Computed values

Crystal	System	Method	Remark	Result
aqueous oxidation of the Ge-Ge bond of Ge(OGeH3)2(GeH3)-GeH3 (a cluster model of germanium under its native oxide) by HO2⁻	3 further explicit waters, etchant at 1 mol/L, multistep oxidation	ωB97M-V/C-PCM//B3LYP-D4	this method missed its lab check; the change with temperature is unreliable; ωB97M-V's barriers for Ge and SiGe are far above those from measured etch rates	log10 of the Eyring rate constant per bond (s⁻¹) at 80 °C and 1 M etchant 2.6
breaking of the Zr-O bond in a cluster model of ZrO2, Zr(OH)3-OZr(OH)3, on reaction with OH⁻ in the aqueous phase	4 further explicit waters, etchant at 1 mol/L, hydrolysis	ωB97M-V/C-PCM//B3LYP-D4	this method missed its lab check; the change with temperature is unreliable; the metal has fewer neighbors than in many solids, so may react far more easily than its film; the metal may hold too few waters; ωB97M-V's barriers on metals are below measured ones; forms with a further bridge, which can be much lower, were left out	log10 of the Eyring rate constant per bond (s⁻¹) at 80 °C and 1 M etchant 6.3
wet-etch cleavage of the Si-C bond of Si(OH)3-CF3 by F⁻ in water (cluster stand-in for an as-deposited or plasma-exposed low-k film)	3 further explicit waters, etchant at 1 mol/L, associative path	ωB97M-V/C-PCM//B3LYP-D4	this method missed its lab check; the change with temperature is unreliable	log10 of the Eyring rate constant per bond (s⁻¹) at 80 °C and 1 M etchant 3.7
aqueous cleavage of the Si-O bond of Si(OH)3-OAs(OH)2 (a cluster model of arsenic-doped oxide) by OH⁻ with N(CH3)4⁺	3 further explicit waters, etchant at 1 mol/L, its parts already together, associative path	ωB97M-V/C-PCM//B3LYP-D4	this method missed its lab check; the change with temperature is unreliable	log10 of the per-bond transition state theory rate in s⁻¹ at 80 °C with 1 M preformed etchant complex 4.1
Al–As bond cleavage in AlCl2(H2O)-AsH2 (a cluster model of AlAs) by HF in aqueous solution	3 further explicit waters, etchant at 1 mol/L, direct path with no adduct	PBE0-D3(BJ)/SMD//B3LYP-D4	this method missed its lab check; the change with temperature is unreliable; the metal has fewer neighbors than in many solids, so may react far more easily than its film; the metal may hold too few waters; ωB97M-V's barriers on metals are below measured ones	log10 of the Eyring rate constant per bond (s⁻¹) at 80 °C and 1 M etchant 4.2
wet-etch step in which aqueous H2O2 breaks the Ge-O bond of the SiGe cluster model GeH(SiH3)2-OH while keeping its own O-O bond	3 further explicit waters, etchant at 1 mol/L, direct path with no adduct	LC-ωPBE-D3(BJ)/SMD//B3LYP-D4	this method missed its lab check; the change with temperature is unreliable	log10 of the Eyring rate constant per bond (s⁻¹) at 80 °C and 1 M etchant -1.6
cleavage of the Si–Br bond in SiH2(SiH3)–Br (a cluster model of halogen-etched silicon) by HF in aqueous solution	3 further explicit waters, etchant at 1 mol/L, associative path	DLPNO-CCSD(T)/CBS//B3LYP-D4 plus ωB97M-V/SMD solvation	this method missed its lab check; rough, as its top isn't a saddle	log10 of the Eyring rate constant per bond (s⁻¹) at 25 °C and 1 M etchant 6.5
aqueous cleavage of the Sn-O bond of Sn(CH3)2(OH)-OSn(OH)2CH3 (a cluster model of a tin-oxo resist) by F⁻	3 further explicit waters, etchant at 1 mol/L, a path on which the metal first binds the new group	ωB97M-V/C-PCM//B3LYP-D4	this method missed its lab check; the change with temperature is unreliable; rough, as its top isn't a saddle; the metal has fewer neighbors than in many solids, so may react far more easily than its film; the metal may hold too few waters; ωB97M-V's barriers on metals are below measured ones; forms with a further bridge, which can be much lower, were left out	log10 of the Eyring rate constant per bond (s⁻¹) at 80 °C and 1 M etchant 7.7
breaking of the Si-O bond in a cluster model of SiO2, Si(OSiH3)(OH)2-OSiH3, on reaction with HF2⁻ in the aqueous phase	1 further explicit water, etchant at 1 mol/L, associative path	ωB97M-V/C-PCM//B3LYP-D4	this method missed its lab check; the change with temperature is unreliable; with so few waters the barrier may be far off	log10 of the Eyring rate constant per bond (s⁻¹) at 80 °C and 1 M etchant 5.3
silicon cluster SiH(SiH3)2-H: Si-H cleavage by aqueous OH⁻ with N(CH3)4⁺	3 further explicit waters, etchant at 1 mol/L, its parts already together, associative path	LC-ωPBE-D3(BJ)/SMD//B3LYP-D4	this method missed its lab check; the change with temperature is unreliable; rough, as its top isn't a saddle	log10 of the per-bond transition state theory rate in s⁻¹ at 80 °C with 1 M preformed etchant complex 0.5
the aqueous oxidation of the Ge-H bond of GeH2(GeH3)-H (a cluster model of germanium) by H2O2 with HCl	3 further explicit waters, etchant at 1 mol/L, its parts already together, one-step oxidation	ωB97M-V/C-PCM//B3LYP-D4	this method missed its lab check; the change with temperature is unreliable; B3LYP-D4 and ωB97M-V disagree, so the saddle may be misplaced; probably too high, as this functional overestimates saddles with a long O-O bond; ωB97M-V's barriers for Ge and SiGe are far above those from measured etch rates	log10 of the per-bond transition state theory rate in s⁻¹ at 80 °C with 1 M preformed etchant complex -8.6
aqueous-phase hydrolysis of the Ge-Se linkage by water in the GeH2(OH)-SeGeH3 cluster representing GeSe	3 further explicit waters, in pure water, direct path with no adduct	LC-ωPBE-D3(BJ)/SMD//B3LYP-D4	this method missed its lab check; the change with temperature is unreliable	base-10 logarithm of the per-bond Eyring rate (s⁻¹) in neat water at 80 °C 0.5; base-10 logarithm of the per-bond Eyring rate (s⁻¹) in neat water at 160 °C 1.1
aqueous cleavage of the Si-N bond of the silicon-rich nitride cluster model Si(SiH3)2(NH2)-NHSiH3 by HF2⁻	3 further explicit waters, etchant at 1 mol/L, associative path	PBE0-D3(BJ)/SMD//B3LYP-D4	this method missed its lab check; the change with temperature is unreliable; probably overstates the barrier, as another protonated group would leave first; ωB97M-V's Si-N barriers are far below those from measured etch rates	log10 of the Eyring rate constant per bond (s⁻¹) at 80 °C and 1 M etchant 4.2
wet-etch step in which aqueous F⁻ breaks the Si-O bond of the SiGe cluster model SiH2(GeH3)-OH	3 further explicit waters, etchant at 1 mol/L, associative path	r²SCAN-D4/SMD//B3LYP-D4	this method missed its lab check; the change with temperature is unreliable; rough, as its top isn't a saddle	log10 of the Eyring rate constant per bond (s⁻¹) at 80 °C and 1 M etchant -0.2
HF2⁻-induced Ge–Ge cleavage of GeH2(GeH3)-GeH3 in water (cluster model for Ge)	2 further explicit waters, etchant at 1 mol/L, direct path with no adduct	r²SCAN-D4/SMD//B3LYP-D4	this method missed its lab check; the change with temperature is unreliable; a lower path may exist; ωB97M-V's barriers for Ge and SiGe are far above those from measured etch rates	log10 of the Eyring rate constant per bond (s⁻¹) at 80 °C and 1 M etchant -10.6
aqueous cleavage of the Si-N bond of SiH3-NHSiH3 (a cluster model of hydrogen-rich nitride or polysilazane) by F⁻	3 further explicit waters, etchant at 1 mol/L, associative path	DLPNO-CCSD(T)/CBS//B3LYP-D4 plus ωB97M-V/SMD solvation	this method missed its lab check; the change with temperature is unreliable; rough, as its top isn't a saddle; ωB97M-V's Si-N barriers are far below those from measured etch rates	log10 of the Eyring rate constant per bond (s⁻¹) at 80 °C and 1 M etchant -0.5
attack of aqueous F⁻, accompanied by NH4⁺, on SiGe (modeled by the GeH2(OH)-SiH3 cluster) with rupture of the Ge–Si bond	3 further explicit waters, etchant at 1 mol/L, its parts already together, associative path	PBE0-D3(BJ)/SMD//B3LYP-D4	this method missed its lab check; the change with temperature is unreliable; ωB97M-V's barriers for Ge and SiGe are far above those from measured etch rates	log10 of the per-bond transition state theory rate in s⁻¹ at 80 °C with 1 M preformed etchant complex -8.5
NH3-assisted hydrolysis of the Si–N bond in the SiCN cluster model Si(CH3)3-NHSiH3 in aqueous solution	3 further explicit waters, etchant at 1 mol/L, associative path	r²SCAN-D4/SMD//B3LYP-D4	this method missed its lab check; the change with temperature is unreliable; ωB97M-V's Si-N barriers are far below those from measured etch rates	log10 of the Eyring rate constant per bond (s⁻¹) at 80 °C and 1 M etchant -4.7
aqueous-phase hydrolysis of the Si-Ge linkage by water in the Si(GeH3)(OH)2-GeH3 cluster representing SiGe	no further explicit waters, etchant at 1 mol/L, direct path with no adduct	PBE0-D3(BJ)/SMD//B3LYP-D4	this method missed its lab check; the change with temperature is unreliable; ωB97M-V's barriers for Ge and SiGe are far above those from measured etch rates	base-10 logarithm of the per-bond Eyring rate (s⁻¹) in neat water at 80 °C -6.9; base-10 logarithm of the per-bond Eyring rate (s⁻¹) in neat water at 160 °C -4.0
aqueous cleavage of the Si-Si bond of SiH(NH2)2-SiH3 (a cluster model of silicon-rich nitride) by water	3 further explicit waters, in pure water, associative path	DLPNO-CCSD(T)/CBS//B3LYP-D4 plus ωB97M-V/SMD solvation	this method missed its lab check; the change with temperature is unreliable	base-10 logarithm of the per-bond Eyring rate (s⁻¹) in neat water at 80 °C -1.1; base-10 logarithm of the per-bond Eyring rate (s⁻¹) in neat water at 160 °C 0.0
Si–Si bond rupture in aqueous medium with HF2⁻ as the etching species (silicon represented by the cluster SiH2(SiH3)–SiH3)	no further explicit waters, etchant at 1 mol/L, associative path	LC-ωPBE-D3(BJ)/SMD//B3LYP-D4	this method missed its lab check; the change with temperature is unreliable; with so few waters the barrier may be far off	log10 of the Eyring rate constant per bond (s⁻¹) at 80 °C and 1 M etchant -2.1
the aqueous cleavage of the Si-O bond of Si(OSiH3)3-OSiH3 (a cluster model of SiO2) by water (helped by NH3)	3 further explicit waters, etchant at 1 mol/L, associative path	PBE0-D3(BJ)/SMD//B3LYP-D4	this method missed its lab check; the change with temperature is unreliable	log10 of the Eyring rate constant per bond (s⁻¹) at 80 °C and 1 M etchant 0.4
the aqueous cleavage of the Sc-O bond of Sc(OH)2(H2O)-OSi(OH)3 (a cluster model of a silicate of Sc) by HCl	3 further explicit waters, etchant at 1 mol/L, its parts already together, a path on which the metal first binds the new group	ωB97M-V/C-PCM//B3LYP-D4	this method missed its lab check; the change with temperature is unreliable; the metal has fewer neighbors than in many solids, so may react far more easily than its film; the metal may hold too few waters; ωB97M-V's barriers on metals are below measured ones; forms with a further bridge, which can be much lower, were left out	log10 of the per-bond transition state theory rate in s⁻¹ at 80 °C with 1 M preformed etchant complex 3.5
Si–Si bond oxidation in SiF3-SiH2SiH3 (Si cluster model) by aqueous HO2⁻	3 further explicit waters, etchant at 1 mol/L, multistep oxidation	PBE0-D3(BJ)/SMD//B3LYP-D4	this method missed its lab check; the change with temperature is unreliable; another path, with a much lower barrier, may be taken instead	log10 of the Eyring rate constant per bond (s⁻¹) at 80 °C and 1 M etchant 3.5
aqueous Si-Si bond oxidation reaction SiH(SiH3)2-SiH3 + H2O2 (cluster model of silicon)	6 further explicit waters, etchant at 1 mol/L, multistep oxidation	ωB97M-V/C-PCM//B3LYP-D4	this method missed its lab check; the change with temperature is unreliable	log10 of the Eyring rate constant per bond (s⁻¹) at 80 °C and 1 M etchant -7.8
aqueous acid attack by H3O⁺ on cluster-modeled SnO2 (Sn(OH)3-OSn(OH)3) with hydrolytic Sn-O bond rupture	3 further explicit waters, etchant at 1 mol/L, hydrolysis	ωB97M-V/C-PCM//B3LYP-D4	this method missed its lab check; the change with temperature is unreliable; the metal has fewer neighbors than in many solids, so may react far more easily than its film; the metal may hold too few waters; ωB97M-V's barriers on metals are below measured ones; forms with a further bridge, which can be much lower, were left out	log10 of the Eyring rate constant per bond (s⁻¹) at 80 °C and 1 M etchant 4.6; log10 of the Eyring rate constant per bond (s⁻¹) at 160 °C and 1 M etchant 6.0
the aqueous oxidation of the Si-Si bond of Si(OH)3-SiH2SiH3 (a cluster model of silicon) by peracetic acid	3 further explicit waters, etchant at 1 mol/L, multistep oxidation	PBE0-D3(BJ)/SMD//B3LYP-D4	this method missed its lab check; the change with temperature is unreliable	log10 of the Eyring rate constant per bond (s⁻¹) at 80 °C and 1 M etchant 1.6
NH3-assisted hydrolysis of the Si–C bond in Si(OH)2F-CH3 (a low-k organosilicate cluster model) in aqueous solution	3 further explicit waters, etchant at 1 mol/L, associative path	r²SCAN-D4/SMD//B3LYP-D4	this method missed its lab check; the change with temperature is unreliable	log10 of the Eyring rate constant per bond (s⁻¹) at 80 °C and 1 M etchant -8.9
Si–C bond cleavage in the SiC or SiCO cluster model Si(OH)3-CH2Si(OH)3 by F⁻ in aqueous solution	3 further explicit waters, etchant at 1 mol/L, associative path	ωB97M-V/C-PCM//B3LYP-D4	this method missed its lab check; the change with temperature is unreliable	log10 of the Eyring rate constant per bond (s⁻¹) at 80 °C and 1 M etchant -6.2
aqueous acid hydrolysis (H3O⁺) of the Si-O bond joining Si(OH)3 and OSi(CH3)3 in a silylated-oxide or low-k-film cluster model	3 further explicit waters, etchant at 1 mol/L, associative path	PBE0-D3(BJ)/SMD//B3LYP-D4	this method missed its lab check; the change with temperature is unreliable; probably too high, as the hydronium must stay beside the bond	log10 of the Eyring rate constant per bond (s⁻¹) at 80 °C and 1 M etchant -2.3; log10 of the Eyring rate constant per bond (s⁻¹) at 160 °C and 1 M etchant -1.5
Si–Si bond oxidation in SiH(SiH3)F-SiH3 (Si cluster model) by aqueous ClO⁻	3 further explicit waters, etchant at 1 mol/L, multistep oxidation	r²SCAN-D4/SMD//B3LYP-D4	this method missed its lab check; the change with temperature is unreliable; only the oxidant's O transfer was searched, and its Cl transfer may be much faster	log10 of the Eyring rate constant per bond (s⁻¹) at 80 °C and 1 M etchant 6.2
aq. HO2⁻ oxidation of Si(OH)3-Ge(GeH3)3 (Si-Ge bond, cluster model for SiGe)	3 further explicit waters, etchant at 1 mol/L, multistep oxidation	PBE0-D3(BJ)/SMD//B3LYP-D4	this method missed its lab check; the change with temperature is unreliable; a structure keeps a stray imaginary mode; ωB97M-V's barriers for Ge and SiGe are far above those from measured etch rates	log10 of the Eyring rate constant per bond (s⁻¹) at 80 °C and 1 M etchant 6.8